According to PET-OMat-S (machine-learned potential), the (100) face of ordered GaAs0.4Sb0.6 [Imm2] (t_film = 4.2 Å) has a surface energy γ of 0.38 J/m^2.
At the DFT-PBE level, Hf3MoC4 [R-3m] shows a DOS within ~0.4 eV of EF of 0.234 states/eV per atom.
According to DFT-r2SCAN, Ba2Ca2Hf3TiO12 [P-4] (remark: doubtful: it includes the strain energy of another functional's geometry) has a formation enthalpy of -3.59 eV/atom.
According to PET-OMAD-S (machine-learned potential), Hg2Zn3S4Se [R3m] has a lowest zone-centre optic mode frequency (negative when imaginary) of 22.59 cm⁻¹.
At the DFT-PBE level, the (110) face of rock salt aluminum nitride (t_film = 4.3 Å) shows an average nearest-neighbor distance ⟨dNN⟩ of 2.001 Å, a slab thickness d between the centres of the outermost atoms of 2.814 Å and a shortest interatomic distance of 1.987 Å.
At the DFT-PBE level, a substitutional indium impurity at the gallium site in zinc blende gallium nitride (substituted fraction x = 1/16) shows a lattice constant a of 4.580 Å, an average of the 4 shortest interatomic distances from the doping site of 2.136 Å and a change in average atomic volume of 2.047 %.
At the DFT-r2SCAN level, a substitutional lanthanum impurity at the barium site in cubic barium fluoride [Fm-3m] (substituted fraction x = 1/8) shows a substitution energy of 1.38 eV.
At the DFT-PBEsol level, the (010) face of Fe3Co2 [Fmmm] (t_film = 7.9 Å) (remark: doubtful) shows a net magnetic moment μ of 2.31 μB per atom.